Simulation summary

We ran r2SCAN meta-GGA on Ru2Pt2GeSi3 (space group Pm) and found that its mean distance between the ruthenium site and the 10 closest atoms is 2.666 Å.